DFT results

Crystal; Theory; Result
F-43m CuI(110) on P-4m2 CdZnTe2(001) [zincblende (100)]; r²SCAN+rVV10; "work of separation W_sep 0.192 J/m²; shortest interatomic distance across the interface 2.60 angstrom; interfacial dipole energy 0.114 eV"
cubic KCl(100) deposited on cubic MgTe2(100); r²SCAN+rVV10 with HSE06 band edges; "Ev(KCl) - Ev(MgTe2) -2.03 eV; Ec(KCl) - Ec(MgTe2) 2.82 eV"